Computed values

compound, symmetry, case, functional, remark, result
2H-MoS2, P63/mmc, "carbon-for-sulfur substitution next to a carbon-for-sulfur substitution (C_S–C_S), 2H polytype, at the measured lattice, charge -2, D3h symmetry, local vibrational mode: the 2nd highest of 4, shared by the defect's C and C, 2-fold degenerate", HSE06 hybrid DFT, -, mode frequency (harmonic) 710 1/cm
aminated monoclinic HfO2(001) covered with bridging NH2 (3.8 per nm²) and bridging OH (3.8 per nm²), -, "band of the antisymmetric N-H stretch of NH2 bonded to two Hf (3 modes per cell) at the reacting site before the step N-H* + HfCl4 → N-HfCl3* + HCl, lateral cell size 1.1 nm²", rev-vdW-DF2, such values missed their lab check in r2SCAN+rVV10, intensity-weighted mean harmonic frequency 3456 1/cm
bare Al(111), -, "band of the rock of CH3 bonded to Si (the highest in wavenumber of 3 such; 3 modes per cell) at the reacting site after the step SiMe3(NMe2) → SiMe3* + NMe2*, 1.1 nm² cell", GGA-PBEsol, such values missed their lab check in r2SCAN+rVV10; the product may have lower forms, intensity-weighted mean harmonic frequency 792 1/cm
amorphous InGaZnO4 with 6.9 OH/nm², -, "band of the Mo-O stretch of O bonded to Ga and Mo (mixed with the Ga-O stretch of O bonded to Ga and Mo; one mode per cell) at the reacting site after the step O-H* + MoO2Cl2 → O-MoO2Cl* + HCl, lateral cell size 1.2 nm²", GGA-PBEsol, "such values missed their lab check in r2SCAN+rVV10; one small patch, and a learned potential made the glass; the product may have lower forms", harmonic normal-mode frequency 819 1/cm